With DFT (LDA), we obtain for a neutral vacant aluminum site (site 2 of 2) in TiTaRu$_4$Al$_2$ (space group P4/mmm) (32-atom simulation cell) a DOS near E$_F$ (about ±0.4 eV) of 0.715 states/eV per atom.